Computed values

polar orthorhombic (Pca21) ZrO2 with Y on 6.25% of the cation sites and Nb on 6.25% of the cation sites, stress-free, Zr28Y2Nb2O64 SQS supercell, one configuration by LDA → orientationally averaged static dielectric constant, clamped cell 25.4, εa at fixed strain (static, long axis) 21.9, static dielectric constant along b at fixed strain 27.8, static dielectric constant along the polar c axis at fixed strain 26.4
rutile-phase TiO2, (111) layer, 0% equibiaxial strain, P42/mnm monodomain, rutile aristotype axes a ≤ b, constant-strain conditions at 0 K by LDA (remark: the same calculation in r2SCAN+rVV10 missed its lab check; undoped rutile TiO2 comes out much too soft) → mean static dielectric constant ε0 242, static dielectric constant εs normal to the film plane 272, static dielectric constant along a 196, total (electronic + ionic) dielectric constant along b 196, static k value in the c direction 335
tetragonal (P42/nmc) HfO2 with Si on 6.25% of the cation sites, clamped to the polar phase's (001) plane at 0% biaxial strain, in its own lowest orientation, one quasi-random Hf30Si2O64 cell by PBEsol (remark: the same calculation in r2SCAN+rVV10 missed its lab check; the tetragonal cell is distorted, and is tetragonal only on average) → orientationally averaged static dielectric constant, clamped cell 29.1, clamped out-of-plane static dielectric constant with the c axis lying in the film plane 33.7, smallest eigenvalue of the static εr tensor at zero strain change 19.5, median principal value of the static relative permittivity tensor, constant strain 31.3, largest principal static εr at constant strain 36.6
periodic (001) heterostructure of alternating B1-phase MgO and CaO layers, 3 and 1 cation planes in turn, stress-free, space group P4/mmm, pseudocubic axes a ≤ b, single domain at 0 K and fixed strain by PBEsol (remark: not checked against measurements; r2SCAN+rVV10 misses the rise in permittivity seen in real (Be,Mg)O films) → mean static dielectric constant ε0 16.7, cross-plane static dielectric constant κ 14.8, static dielectric constant along a 17.6, total (electronic + ionic) dielectric constant along b 17.6, static k value in the c direction 14.8
(Sr, F) co-doped anatase TiO2 (1 Sr_Ti + 2 F_O in 16 f.u.), lowest-energy arrangement identified, zero stress, space group P-4m2, ideal anatase setting with a ≤ b, monodomain, clamped (constant-strain) response at 0 K by r2SCAN+rVV10 with PBEsol's Born charges and ε∞ (remark: this method missed its lab check) → mean static dielectric constant ε0 40.5, static dielectric constant along a 48.2, total (electronic + ionic) dielectric constant along b 48.2, static k value in the c direction 25.1
(001)-stacked superlattice of perovskite-structured SrTiO3 and BaZrO3, 2 and 2 cation planes in turn, stress-free, space group Pc, pseudocubic axes a ≤ b, single domain at 0 K and fixed strain by LDA (remark: the same calculation in r2SCAN+rVV10 missed its lab check; the cell is polar, so this may be a frozen ferroelectric's response; omits the quantum motion that keeps real SrTiO3 non-polar) → mean static dielectric constant ε0 39.3, cross-plane static dielectric constant κ 49.6, static dielectric constant along a 34.1, total (electronic + ionic) dielectric constant along b 34.1, static k value in the c direction 49.6
anatase TiO2 supercell of 8 formula units with 1 Ti replaced by Gd and 1 H added interstitially, space group P1, lowest-energy configuration sampled, fully relaxed at zero pressure, a ≤ b in the parent anatase frame, single domain, strain held fixed, 0 K by PBEsol (remark: the same calculation in r2SCAN+rVV10 missed its lab check; the cell is polar, so this may be a frozen ferroelectric's response) → mean static dielectric constant ε0 47.5, static dielectric constant along a 40.2, total (electronic + ionic) dielectric constant along b 76.8, static k value in the c direction 25.6
tetragonal (P42/nmc) ZrO2 with In on 12.5% of the cation sites and compensating vacancies on 3.12% of the O sites, stress-free, one quasi-random Zr28In4O62 cell by HSE06 (remark: the same calculation in r2SCAN+rVV10 missed its lab check) → orientationally averaged static dielectric constant, clamped cell 51.3, smallest eigenvalue of the static εr tensor at zero strain change 20.7, median principal value of the static relative permittivity tensor, constant strain 54.0, largest principal static εr at constant strain 79.1